DFT results

gas-phase dissociative ionization e⁻ + HfF4(NHMe2) → HfF4⁺ + HNMe2 + 2 e⁻ / ωB97M-V//ωB97X-D3(BJ) (remark: not checked against measurements) / thermodynamic threshold energy at 0 K: 15.25 eV
W substituting for Al at the Σ3 (112)[1-10] symmetric tilt grain boundary in IrAl with the CsCl structure, one solute per 0.88 nm² of boundary area / DFT (PBEsol) (remark: not checked against measurements) / Δ(2γ_int) per solute atom in the Rice-Wang model, solute in the as-cleaved position (negative = embrittling): 0.37 eV
clean (110) facet of Mo, reaction SiMe3(OMe) → SiMe3* + OMe* (SiMe3(OMe) = methoxytrimethylsilane), in-plane cell area 1.12 nm² / optB88-vdW//r2SCAN+rVV10 (remark: r2SCAN+rVV10 missed its lab check on barriers) / ΔE‡ (from the adsorbed state): 0.54 eV / E_TS relative to the separated reactants: -0.37 eV
aqueous oxidation of the Si-Si bond of SiH-Si across the dimer of a nine-atom cage cut from Si(100) and capped with H (a cluster model of silicon) by peracetic acid, 3 additional explicit water molecules, 1 M etchant, single-step oxidation / PBE0-D3(BJ)/SMD//B3LYP-D4 (remark: this method missed its lab check) / Δ‡G at 25 °C (greatest increase from the reactants or any preceding local minimum): 99.8 kJ/mol / log10(k_Eyring/s⁻¹) per bond at 25 °C with 1 mol/L etchant: -4.7
a regular Hf-O bond near the interface of amorphous HfO2 on amorphous InGa3Zn2O8, 3.0 Å into the amorphous HfO2 from interface 1, total charge 0, reaction: Hf-O + H2O → Hf-OH + H-O / r2SCAN+rVV10 (remark: one path at one site in one model; may include a change elsewhere in the stack; the reactants have a lower arrangement; the products have a lower arrangement; not checked against measurements) / reaction energy: 0.30 eV
C/Ir(111), 1.7 C/nm², most stable site / r2SCAN+rVV10 on rescaled rev-vdW-DF2 geometries (remark: the same calculation in rev-vdW-DF2 missed its lab check on pure metals) / adsorption energy of carbon with respect to gaseous CH4 less 2 H2 (negative values are exothermic): 1.60 eV
an isolated pair of neutral N atoms, lowest electronic state found, spin-unrestricted / scalar-relativistic MP2 (remark: less sure, as one determinant describes the pair poorly; unlike r2SCAN's) / number of excess majority-spin electrons at a distance of 0.3 Å: 0.00
CoSi in P2_13, cubic, native Co interstitial / r2SCAN meta-GGA (remark: not checked against measurements) / E_f,eff (300 °C, stoichiometric composition): 4.47 eV
amorphous Al2O3 film surface with an areal OH density of 7.2/nm², MoCl5 adsorbed on a full inhibitor layer of CF3C2H4SH (bound by CF3C2H4SH + OH* → C3H4SF3* + H2O; 2.7 per nm²), less one molecule per cell,, lateral cell area 1.11 nm², under 10 Pa of gas / transition-state theory on optB88-vdW//r2SCAN+rVV10 (remark: not checked against measurements; one patch of a glass that a learned potential made; the slab has a lower form; with estimated vibrations) / log10 θ_eq of the intact molecule at 400 °C, neglecting reactions: -0.8
the aqueous cleavage of the Si-N bond of Si(NH2)F2-NH2 (a cluster model of silicon nitride) by HF, 3 further explicit waters, etchant at 1 mol/L, associative path / LC-ωPBE-D3(BJ)/SMD//B3LYP-D4 (remark: this method missed its lab check; the change with temperature is unreliable; ωB97M-V's Si-N barriers are far below those from measured etch rates) / log10(k_Eyring/s⁻¹) per bond at 80 °C with 1 mol/L etchant: 4.3
alpha-quartz SiO2 in P3_221, trigonal, C–Sn complex (C_O–Sn_Si), charge +1, spin 1/2, about C1 symmetry, nucleus: Sn with 2 O at 1.97 to 2.30 Å, part of the defect, 3.03 Å from the atom with the most spin / PBEsol on HSE06 geometries (remark: this charge is never the stable one; the isotropic part lacks core polarization) / Fermi contact term of the ¹¹⁹Sn hyperfine interaction: -154 MHz / axial component b of the tin-119 hyperfine tensor (A∥ = A_iso + 2b): -52.4 MHz
gaseous Zr(OMe)4(NH2Me) / PBE0-D3(BJ) / total dipole moment: 2.03 D / E_HOMO: -7.08 eV / computed ε_LUMO − ε_HOMO: 6.74 eV / vibrational zero-point energy: 608.7 kJ/mol / entropy at 298 K and standard pressure: 626 J/(mol K) / harmonic frequency of the mode with the highest IR intensity: 1212 1/cm
decomposition of adsorbed CH3OH to adsorbed CH3 and adsorbed OH on the Co(0001) surface / optB88-vdW//rev-vdW-DF2 (remark: not checked against measurements) / energy change of the surface reaction, each species adsorbed on its own: -0.88 eV
graphite(0001) surface, one impact of a neutral 30 eV Ar atom, incident along the normal, aimed at a point 0.1 Å from the middle of the widest gap between the top atoms, on a line that passes 1.32 Å from C at the top and 1.36 Å from C at the top, slab at 0 K, at the moment of the greatest force on the projectile / r2SCAN+rVV10 on r2SCAN geometries (remark: not checked against measurements; one trajectory, not a mean) / potential energy referenced to the undisturbed surface and a distant projectile: 16.44 eV
clean (110) surface of NiAl, N atom (bonded to 2 C and Si, and to Al of the surface; one of 2 alike) of intact adsorbed SiH(NMe2)3, adsorption density 1.08 nm⁻² / r2SCAN ΔSCF on r2SCAN+rVV10 geometries (remark: not checked against measurements; at best metastable, as a reacted form is lower) / initial-state part of the N 1s shift (relative to N bonded to 2 C and Si in gaseous SiH(NMe2)3, after adding the adsorbate-free surface's work function): 3.16 eV
InGaZnO4 (amorphous, low density, 4.75 g/cm³), O atom (of those within 4 Å) whose 1s level changes most at an O vacancy holding one H (charge -1; with two electrons trapped on metals) / LAK ΔSCF on r2SCAN geometries (remark: not checked against measurements; a learned potential made the glass; without the cell's charged background, about 0.2 eV higher per unit of positive charge; some sites may ionize in a larger cell; some sites aren't minima in HSE06; some sites include a lasting rearrangement of the glass; most sites are probably less stable than at charge +1) / average O 1s binding energy shift of 24 sites with respect to the O average in the defect-free film: -0.65 eV / O 1s BE shift vs. the defect-free film's O mean (lowest of 24 sites): -1.40 eV / shift in O 1s core-electron binding energy (ΔCEBE) from the O average of the film without defects, maximum of 24 sites: 0.18 eV / mean O 1s binding-energy shift of the 3 sites coordinated by 1 Ga and 2 Zn, referenced to the mean for O in the defect-free film: -0.57 eV / mean O 1s binding-energy shift of the 3 sites coordinated by 2 In and 1 Zn, referenced to the mean for O in the defect-free film: -1.29 eV / O 1s BE shift vs. the defect-free film's O mean (average of the 6 sites with 1 In, 1 Ga, and 1 Zn nearest neighbors): -0.63 eV
oxygen vacancy in amorphous In–Ga–Zn–O (In:Ga:Zn = 2:3:1), 174-atom supercell, sample 1 / HISS (remark: a learned potential made the glass; not checked against measurements) / percolation threshold energy for long-range hopping above the most stable site, charge state +2: 1.64 eV
diffusion of the Ni self-interstitial along the coincidence interface of NiAl(110) with Ru(0001), near-coincidence match 8:15, rotated through 30°, Ru layer strained in plane by -0.2% and -2.2% / r2SCAN meta-GGA (remark: this method missed its lab check; an idealized interface; a path might leave an antisite behind; may depend on the cell's width) / excess migration barrier over bulk for the easiest direction: 0.91 eV / migration barrier in the easiest direction minus the bulk's, plus the segregation energy: -1.12 eV
HfZrO4 in Pc, monoclinic, Sr–H complex (Sr_Hf–H_i), polar orthorhombic phase, Hf and Zr in alternate (001) planes, charge -3, C1 symmetry, atom: the defect's H, with 1 Zr, 1 Hf, 4 O and 1 Sr as neighbours / r2SCAN meta-GGA / Einstein wavenumber ν̃_E in the stiffest direction with the remaining atoms held fixed: 1460 1/cm / Einstein wavenumber along the intermediate principal axis (all other atoms fixed): 1225 1/cm / Einstein wavenumber along the softest principal axis (all other atoms fixed): 1097 1/cm
OH/H-terminated Si(100)-(2×1), one OH and one H per dimer, with the OH groups all on one side of the row, etch step (*Si)2(*SiH)Si(OH) + HF(g) + HF(g) → (*Si)2(*SiH)SiF + HF(g) + H2O(g) (HF replacing OH, with a second HF as the proton's relay), 1.18 nm² slab cell / r2SCAN+rVV10 / zero-point contribution to E_coads of both molecules before reaction: 0.18 eV / change in zero-point energy from the separated reactants to the separated products: 0.02 eV
a 4-atom Rh cluster on Ru(0001), with a quarter layer of O in hcp hollows (2×2), lowest form found, unreacted with the surface / RPBE (remark: the same calculation in r2SCAN+rVV10 missed its lab check; a larger cell may hold a lower, longer shape; rests on an intact structure that is metastable against reacting with the surface) / per-atom dissociation energy of the supported cluster into isolated adatoms: 0.47 eV / energy cost of splitting off one atom as an isolated adatom: 0.57 eV / per-atom energy with the bulk metal as zero: 1.04 eV / cohesive energy per atom of the adsorbed cluster, including its bonding to the surface, vs. free atoms (positive = bound): 3.95 eV / fragmentation energy into adsorbed clusters of 2 and 2 atoms: 0.76 eV
CH3NH2 on Hf/N-terminated HfN(100) / rev-vdW-DF2 (remark: this method missed its lab check; the program warned about an electronic state) / E_ads (negative if bound): -1.21 eV / formation energy referenced to gas-phase CH4, NH3 and H2: -0.17 eV
amorphous Ga-Zn oxide (Ga:Zn = 2:1), Ga atom (with a share of the trapped electrons; neighbours O at 1.94, 1.95 and 2.05 Å; nearest metal Zn at 2.42 Å; 4.25 Å from the defect) at interstitial H (charge -1; as a hydroxyl; nearest metals Zn at 2.6 Å, Zn at 2.6 Å, Zn at 2.6 Å, Zn at 2.7 Å and Zn at 2.7 Å) / LAK ΔSCF on r2SCAN geometries (remark: not checked against measurements; a learned potential made the glass; metals trap two of the electrons, and in HSE06 such forms are almost never as stable as charge +1; includes a lasting rearrangement of the glass; without the cell's charged background, about 0.2 eV higher per unit of positive charge) / Ga 2p XPS binding energy shift vs. the mean over Ga atoms in the defect-free film: -0.51 eV
hydroxylated monoclinic ZrO2(-111), with 4.5 bridging OH per nm², MoO2Cl2 adsorbed on a full inhibitor layer of trimethoxy(propyl)silane (bound by Si(nPr)(OMe)3 + H* → SiC5H13O2* + CH4O; 2.3 per nm²), less one molecule per cell,, 1.33 nm² cell / optB88-vdW//r2SCAN+rVV10 (remark: not checked against measurements) / energy of molecular adsorption, with negative values meaning bound: -2.33 eV
rock-salt ZrN(001) / bcc W(110) junction, bottom layer named first, 4:6 surface-cell coincidence, residual strain ≤ 1.8%, close-packed rows at 11° to those of the preceding crystal / RPBE (remark: the same calculation in r2SCAN missed its lab check; an idealized interface) / work of adhesion (WoA) at the bottom ZrN/top W interface: 1.96 J m⁻²
reaction Ti(N(CH3)2)2(NH2)* + H* → Ti(N(CH3)2)(NH2)* + HN(CH3)2* on N/Ti-terminated TiN(100) / RPBE//rev-vdW-DF2 (remark: the saddle is only one stage's, and another may be higher; DFT didn't follow the whole path) / transition-state energy relative to the separately adsorbed reactants: 1.07 eV
vacancy-compensated Y-doped Pca2₁ HfO2, Y on 6.25% of cation sites and vacancies on 1.56% of O sites, single-domain (001) epitaxial film at 0% in-plane biaxial strain, single Hf30Y2O63 SQS, 1 ∥ long axis, 3 ∥ polarization defined relative to the fluorite phase / r2SCAN meta-GGA (remark: not checked against measurements) / elastic modulus C44: 90 GPa / elastic modulus C55: 81 GPa / elastic modulus C66: 121 GPa
4H-SiC in P6_3mc, hexagonal, F–vacancy complex (F_C–Vac_Si), 4H structure, spin-1 center with net charge +1, h site of the Si sublattice and k site of the C sublattice, roughly Cs symmetry / PBEsol on HSE06 geometries / integrated spin density summed over all C sites: 1.82 electrons / integrated spin density summed over all F sites: 0.01 electrons / integrated spin density summed over all Si sites: 0.18 electrons
amorphous Si3N4 slab bearing 4.3 NH2 and 4.3 NH per square nanometer of surface, etch step (*N)3Si(NH2) + HF(g) + H2O(g) → (*N)2SiF(NH2) + *NH + H2O(g) (HF breaking the Si-N back bond, with H2O as the proton's relay), scission of the 1.79 Å bond at the Si with starting Si-N bonds of 1.73, 1.73, 1.79 and 1.79 Å, in-plane cell area 1.16 nm² / HSE06-D3(BJ)//r2SCAN+rVV10 (remark: not checked against measurements; one patch of a glass that a learned potential made; one site of one small amorphous model; the surface is metastable, as it has a lower form) / energy change on co-adsorbing the two unreacted molecules (negative means bound): -1.69 eV / ΔE_r for the most favorable site identified (isolated reactants → isolated products): -1.98 eV
amorphous Ga-Zn-O with Ga:Zn = 5:1, O atom (bonded to 3 Ga; 3.73 Å from the defect) at interstitial H (charge -1; as a hydroxyl; nearest metals Zn at 2.4 Å, Ga at 2.4 Å, Ga at 2.9 Å, Ga at 3.1 Å and Ga at 3.6 Å) / r2SCAN meta-GGA (remark: not checked against measurements; a learned potential made the glass; metals trap two of the electrons, and in HSE06 such forms are almost never as stable as charge +1; includes a lasting rearrangement of the glass; without the cell's charged background, about 0.2 eV higher per unit of positive charge; with the core hole its sign may differ) / initial-state contribution to the O 1s binding energy shift from the average over O atoms in the defect-free film: -0.27 eV / O 1s binding energy shift in the initial-state approximation, relative to the same atom without the defect: 0.07 eV
an O vacancy in amorphous In-Ga-Zn oxide (In:Ga:Zn = 2:1:2), 161-atom sample no. 7 / HISS (remark: a learned potential made the glass; not checked against measurements; the highest saddle's energy is only estimated) / percolation threshold energy for long-range hopping above the most stable site, charge state +2: 1.59 eV
YNiIn in P-62m, r2SCAN structure / r2SCAN with spin–orbit coupling / ρ₀λ product along a (constant mean free path approximation): 19.5 ×10⁻¹⁶ Ω m² / product of bulk resistivity and electron mean free path for current along c, with constant mean free path: 9.33 ×10⁻¹⁶ Ω m² / ρ_0λ from the directionally averaged conductivity in the constant-mean-free-path approximation: 14.3 ×10⁻¹⁶ Ω m²